DFT results

formula, symmetry, theory, mean atomic volume [Å^3/atom]
orthorhombic ordered Cd0.5Zn0.25Hg0.25Te, "Pmm2, #25", r²SCAN, 33.5